Q: What does PBEsol give for ordered ScGa0.5Al0.5O3 in #187 (-2.4% biaxial strain in the (0001) plane)?
A: The perpendicular strain ε⊥ along the (0001) normal is 2.300 %.

Q: What does rev-vdW-DF2 give for Ge2Ga2Te5 in #164 (-1% biaxial strain in the (0001) plane)?
A: The perpendicular strain ε⊥ along the (0001) normal is 0.954 %.